We ran r²SCAN on AgGaGeS4 (space group I-4) and found that its refractive index for light polarized perpendicular to the c axis is 2.398 and its n (E ∥ c) is 2.397.
When electrons in GeSiS4 (space group I-4) is calculated with HSE06+SOC, the Seebeck coefficient at 900 K and a carrier concentration of 1e+18 cm⁻³ is -664 μV K⁻¹, the Seebeck coefficient at 900 K and a carrier concentration of 1e+19 cm⁻³ is -466 μV K⁻¹, the Seebeck coefficient at 900 K and a carrier concentration of 1e+20 cm⁻³ is -274 μV K⁻¹ and the Seebeck coefficient at 900 K and a carrier concentration of 1e+21 cm⁻³ is -121 μV K⁻¹.